PBE+D3(BJ) predicts that BiSbSe2Cl2 (space group P21/m) has a mean distance from the Cl site to its 2 nearest neighbours of 2.892 Å.